DFT results

Task: estimate the HSE06 with spin-orbit coupling result for CdBiP [C2].
Answer: calculated band gap 0.00 eV